Within r2SCAN, La2ThSe5 (space group Pnma) is found to have a total magnetic moment per atom of 0.00 μB per atom.
In experiments on SiC (F-43m), the formation enthalpy is -65.3 kJ/mol (cubic, beta, 298.15 K). 3C-SiC (space group F-43m) was studied in r2SCAN+rVV10, where its formation enthalpy equals -0.32 eV/atom.
The (010) surface of ZrRhCu (space group Cmcm) was studied in r2SCAN, where its surface energy γ equals 1.73 J m⁻².
Ir$_5$Sn$_7$ (space group P-4n2, no. 118) (wavelength: 633, thickness: 10) was studied in r2SCAN, where its volume-normalized absorption cross-section of a small spherical particle in water, averaged over λ = 400–700 nm equals 10.0 μm² per μm³, its volume-normalized absorption cross-section of a small spherical particle in water, averaged over λ = 700–1350 nm equals 5.5 μm² per μm³ and its avg. imaginary dielectric constant from band-to-band transitions (800–2500 nm) equals 15.7.
Experimentally, LaSi2 (I41/amd) has a density of 5 g/cm³ (tetragonal, ThSi2 type). Within r2SCAN, alpha-ThSi2-type LaSi$_2$ is found to have a volumetric mass density of 4.94 g/cm^3, a cohesive energy of 5.13 eV/atom and a total DOS at the Fermi energy of 0.445 per eV per atom.
Within r2SCAN+rVV10, LaRhSe$_3$ (space group Pnma, no. 62) is found to have an atomic volume of 22.0 A^3/atom.
the In$_4$Te$_3$(011) surface (space group Pnnm, no. 58) was studied in r2SCAN+rVV10 (remark: perhaps lowered by a distortion), where its surface energy γ equals 0.43 J m⁻².
Within r2SCAN, Gd2Ni2Al (space group Immm) (remark: the magnetic order is undecided) is found to have a max. atomic moment of 7.14 μB, a magnetic polarization J of 0.00 T, an abs((N_↑ − N_↓)/(N_↑ + N_↓)) at E$_F$ of 0.00 % and an E(lowest non-FM order) − E(FM) of -2 meV per magnetic atom.
Within Boltzmann equation in r2SCAN, with Ag's mass set to 197, AgInTe$_2$ (space group I-42d, no. 122) (temperature: 300, grain: 20, mass of: Ag, mass: 197.0) is found to have an off-diagonal share of the phonon thermal conductivity at 300 K from r2SCAN Boltzmann transport with one atomic species assigned a different mass of 4.88 %, a r2SCAN BTE 4ph share of heat-carrying phonon scattering at T = 300 K with mass substitution on one element of 33.3 %, a mean free path above which phonons carry half of the heat at 300 K (Boltzmann transport equation, r²SCAN, altered mass for one element) of 111.3 nm, a BTE-calculated LTC along the a axis at 300 K using r2SCAN with one element assigned a different mass of 1.24 W/mK, a b-axis lattice thermal conductivity at 300 K (BTE, r2SCAN) with the atomic mass of one element changed of 1.24 W/mK and a lattice thermal conductivity along the c axis at 300 K (BTE, r2SCAN, one element's mass modified) of 1.36 W/mK.
When CNb2Sn (P63/mmc) is measured, the superconducting temperature is 7.8 K. CNb$_2$Sn MAX phase was studied in isotropic Eliashberg theory in r2SCAN, where its isotropic Eliashberg T$_c$ equals 1.1 K.
O$_4$S$_3$Tb$_4$ (space group Amm2, no. 38) (gap: own, wavelength: 589, thickness: 500) was studied in r2SCAN (remark: 4f levels left out), where its theoretical energy of the absorption threshold above the fundamental gap equals 0.62 eV, its theoretical E$_P$ at the smallest direct gap equals 0.00 eV, its 589 nm refractive index equals 2.42 and its birefringence value (Δn) at λ = 589 nm equals 0.603.
The (100) surface of half-Heusler TiNiSn (space group F-43m) (no spin) was studied in r2SCAN+rVV10, where its surface energy γ equals 2.28 J m⁻².